DFT results

- BTe [R-3m, #166]: r2SCAN+rVV10 shifted to the HSE06 gap refractive index at 589 nm (across c) 3.36, refractive index at 589 nm (along c) 2.68
- ZrPd5Zn [P4/mmm, #123]: r2SCAN field gradient Vzz (Zr) -1.36 ×10²¹ V/m², field gradient's asymmetry (Zr) 0.00, quadrupole coupling size (Zr) 5.80 MHz, highest NQR line (Zr) 1.74 MHz, field gradient Vzz (Zn) -1.43 ×10²¹ V/m², field gradient's asymmetry (Zn) 0.00